Calculated properties

## Hf<sub>0.5</sub>Zr<sub>0.5</sub>O<sub>2</sub> in the tetragonal P42/nmc phase with 6.25% silicon substitution on the cation sublattice, polar-phase (111) in-plane lattice, ε<sub>∥</sub> = -3%, this phase in its lowest-energy epitaxial orientation, single quasirandom Hf<sub>15</sub>Zr<sub>15</sub>Si<sub>2</sub>O<sub>64</sub> supercell
r2SCAN+rVV10 results
remark: not checked against measurements; the tetragonal cell is distorted, and is tetragonal only on average
mean optical permittivity: 4.74

## m-HfO<sub>2</sub> (space group P21/c) with substitutional Sc at 12.5% of cation sites and F at 6.25% of anion sites, zero pressure, one Hf<sub>28</sub>Sc<sub>4</sub>O<sub>60</sub>F<sub>4</sub> SQS
DFT-r2SCAN results
remark: not checked against measurements
mean optical permittivity: 4.41

## polar orthorhombic (Pca21) Hf<sub>0.5</sub>Zr<sub>0.5</sub>O<sub>2</sub> with C on 3.12% of the cation sites, zero pressure, one Zr<sub>16</sub>Hf<sub>15</sub>CO<sub>64</sub> SQS
DFT-PBEsol results
remark: not checked against measurements
mean optical permittivity: 5.24

## tetragonal (P42/nmc) Hf0.5Zr0.5O2 with La on 12.5% of the cation sites and compensating vacancies on 3.12% of the O sites, clamped to the polar phase's (111) plane at -2% biaxial strain, in its own lowest orientation, one quasi-random Hf14Zr14La4O62 cell
DFT-PBEsol results
remark: not checked against measurements; the tetragonal cell is distorted, and is tetragonal only on average
mean optical permittivity: 5.27

## Ga-Nb co-doped m-ZrO<sub>2</sub> (P21/c), 6.25 cat% Ga and 6.25 cat% Nb, zero pressure, one Zr<sub>28</sub>Ga<sub>2</sub>Nb<sub>2</sub>O<sub>64</sub> SQS
DFT (LDA) results
remark: not checked against measurements
mean optical permittivity: 5.38

## Ce-doped monoclinic ZrO<sub>2</sub> (P21/c) with 12.5% of the cations substituted and the dopants clustered on neighboring sites, variable-cell relaxation to zero stress, Zr<sub>28</sub>Ce<sub>4</sub>O<sub>64</sub> supercell
DFT-r2SCAN results
remark: not checked against measurements
mean optical permittivity: 5.06

## monoclinic (P21/c) HfO2 with N on 3.12% of the anion sites and compensating vacancies on 1.56% of the O sites, stress-free, Hf32O61N2 cell
DFT-PBEsol results
remark: not checked against measurements
mean optical permittivity: 5.03

## Ca-doped tetragonal (P42/nmc) ZrO<sub>2</sub> with Ca on 6.25% of cation sites and compensating vacancies on 3.12% of O sites, zero pressure, one Zr<sub>30</sub>Ca<sub>2</sub>O<sub>62</sub> SQS
r2SCAN+rVV10 results
remark: not checked against measurements; the cell is held, and may deform if free
mean optical permittivity: 4.96

## t-HfO<sub>2</sub> (space group P42/nmc) with 6.25% Si on cation sites and 3.12% uncompensated V_O per O site, zero pressure, one Hf<sub>30</sub>Si<sub>2</sub>O<sub>62</sub> SQS
r2SCAN+rVV10 results
remark: not checked against measurements; the tetragonal cell is distorted, and is tetragonal only on average; the cell is held, and may deform if free
mean optical permittivity: 5.02

## polar orthorhombic (Pca21) HfO2 with Y on 12.5% of the cation sites and F on 6.25% of the anion sites, stress-free, one quasi-random Hf28Y4O60F4 cell
DFT (LDA) results
remark: not checked against measurements
mean optical permittivity: 4.91

## tetragonal polymorph of Hf<sub>0.5</sub>Zr<sub>0.5</sub>O<sub>2</sub> (P42/nmc) with 3.12% of its cation sites taken by Gd and 3.12% by Ta, zero pressure, one Hf<sub>15</sub>Zr<sub>15</sub>GdTaO<sub>64</sub> SQS
DFT-r2SCAN results
remark: not checked against measurements; the cell is held, and may deform if free
mean optical permittivity: 4.90

## Hf<sub>0.75</sub>Zr<sub>0.25</sub>O<sub>2</sub> (polar orthorhombic Pca2₁) doped with Al on 12.5% of the cation sublattice and charge-balanced by vacancies on 3.12% of O sites, zero pressure, one Hf<sub>21</sub>Zr<sub>7</sub>Al<sub>4</sub>O<sub>62</sub> SQS
DFT-PBEsol results
remark: not checked against measurements
mean optical permittivity: 4.96

## Lu-doped tetragonal (P42/nmc) Hf<sub>0.5</sub>Zr<sub>0.5</sub>O<sub>2</sub> with Lu on 18.8% of cation sites and compensating vacancies on 4.69% of O sites, zero pressure, one Hf<sub>13</sub>Zr<sub>13</sub>Lu<sub>6</sub>O<sub>61</sub> SQS
r2SCAN+rVV10 results
remark: not checked against measurements; nearer to cubic than to tetragonal
mean optical permittivity: 4.74

## La- and Ta-codoped o-ZrO<sub>2</sub> (Pca2₁), La at 12.5% and Ta at 12.5% of the cation sublattice, zero pressure, one Zr<sub>24</sub>La<sub>4</sub>Ta<sub>4</sub>O<sub>64</sub> SQS
r2SCAN+rVV10 results
remark: not checked against measurements; the polar phase is strongly distorted
mean optical permittivity: 4.99

## Sc-Nb co-doped m-ZrO<sub>2</sub> (P21/c), 3.12 cat% Sc and 3.12 cat% Nb, zero pressure, one Zr<sub>30</sub>ScNbO<sub>64</sub> SQS
DFT-PBEsol results
remark: not checked against measurements
mean optical permittivity: 5.35

## ZrO<sub>2</sub>:Co (9.38 cat%) in the monoclinic P21/c phase with compensating V_O on 4.69% of sites, zero pressure, one Zr<sub>29</sub>Co<sub>3</sub>O<sub>61</sub> SQS
DFT-r2SCAN results
remark: not checked against measurements
mean optical permittivity: 4.80